Simulation summary

clean β-Ga2O3(010) surface, surface Ga atom (bonded to 3 O, and to Cl of the adsorbate; 0.1 Å below the adsorbate-free surface's top heavy atom; one of 4 alike) beside reacted Si2Cl6 (split into Cl4Si2 (on O) and 2 × Cl (on Ga)), surface concentration Γ = 0.73 nm⁻²; PBEsol ΔSCF on r²SCAN+rVV10 geometries (remark: its lab check passed, but had no case like this; the surface is metastable, as it has a lower form; its calibration, in a metal, may not carry over; other products may be lower); Ga 2p3/2 binding energy (referenced to the vacuum level of the adsorbate-free surface, calibrated to one measured line) 1123.23 eV
bare In0.5Ga0.5As(110), surface Ga atom (bonded to 3 As, and to O of the adsorbate; 2.6 Å below the adsorbate-free surface's top heavy atom) beside intact adsorbed O2, coverage 0.69 per nm²; PBEsol ΔSCF on r²SCAN+rVV10 geometries (remark: its lab check passed, but had no case like this; the alloy is an ordered stand-in; its calibration, in a metal, may not carry over; a bond of the surface opens); Ga 2p3/2 binding energy (referenced to the vacuum level of the adsorbate-free surface, calibrated to one measured line) 1121.72 eV
bare GaAs(110), surface Ga atom (bonded to 3 As, and to Si of the adsorbate; 0.2 Å below the adsorbate-free surface's top heavy atom) beside the adsorbed product of the step Si2Cl6 → SiCl3* + SiCl3* (SiCl3 = trichlorosilyl), coverage 0.74 per nm²; r²SCAN ΔSCF on r²SCAN+rVV10 geometries (remark: its lab check passed, but had no case like this; its calibration, in a metal, may not carry over; the product may have lower forms); Ga 2p3/2 binding energy (referenced to the vacuum level of the adsorbate-free surface, calibrated to one measured line) 1121.86 eV
pristine GaN(10-10), surface Ga atom (bonded to 3 N, and to I of the adsorbate; level with the adsorbate-free surface's top heavy atom) beside reacted SiH2I2 (split into H2ISi (on Ga and N) and I (on Ga)), surface concentration Γ = 1.01 nm⁻²; PBEsol ΔSCF on r²SCAN+rVV10 geometries (remark: its lab check passed, but had no case like this; its calibration, in a metal, may not carry over; other products may be lower); Ga 2p3/2 binding energy (referenced to the vacuum level of the adsorbate-free surface, calibrated to one measured line) 1122.34 eV